DFT results

rev-vdW-DF2 gives Mo(N(CH3)2)4 adsorbed on Mo(111) a ΔE_ZPE upon adsorption of 0.07 eV, a q_ads (Bader) of -0.76 e, a ΔWF on adsorption, 1.55 nm² per adsorbate of -0.79 eV and a wavenumber of the stiffest harmonic adsorbate mode of 3155 cm^-1.

LC-ωPBE-D3(BJ)/SMD//B3LYP-D4 with no outer waters gives the aqueous conversion of [TeO2(HO2)(OH)3]²⁻ (octahedral, singlet, ligand bound by 1 O, protonated at O) to [TeO3(HO2)(OH)]²⁻ (trigonal bipyramidal, singlet, ligand bound by 1 O, protonated at O) (balanced by liquid water; ligand, in any protonation state: peroxide) (remark: not checked against measurements) a Gibbs energy change under standard-state conditions at 25 °C of 11.0 kJ mol⁻¹.

HISS gives F_i defect in amorphous In-Ga oxide, cation ratio In:Ga = 1:5 (site occupied as fluoride at defect charge -1, F bound 2.00 Å from Ga and 2.22 Å from In, electron chemical potential at the CBM, ½F2 reference state) (remark: a learned potential made the glass; not checked against measurements; one site in one model) a formation energy in charge state -1 of -3.93 eV.

binary-encounter-Bethe (BEB) theory on Hartree-Fock orbitals with an ωB97M-V threshold predicts that gaseous tfac (name: the neutral radical of the trifluoroacetylacetonato ligand) (remark: not checked against measurements) has a total electron-impact ionization cross section Q_ion(12 eV) of 0.0686 Å², a total electron-impact ionization cross section Q_ion(15 eV) of 0.453 Å², a total electron-impact ionization cross section Q_ion(20 eV) of 2.06 Å², a total electron-impact ionization cross section Q_ion(30 eV) of 6.22 Å², a total electron-impact ionization cross section Q_ion(50 eV) of 10.9 Å² and a total electron-impact ionization cross section Q_ion(70 eV) of 12.8 Å².

HSE06 (partly with r2SCAN force constants) + T-matrix and Boltzmann transport gives an Al substitutional on Ge (Al_Ge) in rutile germanium(IV) oxide (charge state -1, free-carrier scattering neglected, defect concentration 1 × 10²⁰ cm⁻³, directionally averaged) (remark: the same calculation in r2SCAN missed its lab check on dopants that give free carriers; the defect's scattering is probably a little low) a lattice thermal conductivity at 300 K with defect scattering from force-constant changes only of 50.6 W/mK.

a collision-limit estimate on CCSD(T)//PBE0-D3(BJ) with Lindemann falloff predicts that the gas-phase reaction IrCp(CO)2 → Ir(CO)2 + Cp (remark: not checked against measurements; spin-orbit coupling is treated only roughly) has a log10 of the upper-bound first-order rate constant (s⁻¹) at 300 °C under 100 Pa of N2 of -17.1.

HSE06 on r2SCAN geometries predicts that an In atom (neighbours O at 2.09, 2.12, 2.13, 2.16 and 2.26 Å; nearest metal In at 3.16 Å; 4.21 Å from the defect) at an O vacancy (charge +1; the missing O was bonded to 2 Ga and 1 Zn; nearest metals Ga at 1.8 Å, Ga at 1.8 Å, Zn at 2.2 Å, Ga at 3.2 Å and In at 3.4 Å) in reduced-density amorphous InGaZnO4 (ρ = 5.24 g cm⁻³) (remark: a learned potential made the glass; this form is never the stable one in HSE06) has a s-like net spin within the atom's PAW radius of 0.004 electrons, a p contribution to the atom's net spin in its projector augmented-wave (PAW) sphere of 0.003 electrons and a d-projected spin population within the atomic PAW sphere of 0.001 electrons.

HSE06-D3(BJ)//r2SCAN+rVV10 with a ωB97M-V cluster correction predicts that the etch step (*N)2(*NH)SiF + HF(g) → (*N)2SiF2···*NH2 (HF adding across the Si-N back bond (to *NH), with a neighbouring group of the surface as the proton's relay) on β-Si3N4(0001) with 6.0 OH and 6.0 NH per nm² (1.50 nm² cell) (remark: not checked against measurements; the surface is metastable, as it has a lower form) has an adsorption energy ΔE_ads of the unreacted species (more negative = more strongly bound) of -0.51 eV and an E_rxn (product minus isolated reactants) of 0.30 eV.